[r²SCAN on HSE06 geometries] wurtzite AlN [P63mc], Mg on Al's site next to Mg on Al's site, charge +1, spin 3/2, about C1 symmetry, nucleus: N with 3 Al at 1.90 to 1.93 Å and 1 Mg at 2.12 Å, 3.27 Å from the atom with the most spin: ¹⁴N nuclear quadrupole coupling constant = 4.00 MHz, net spin within the atom's Voronoi cell = 0.526 electrons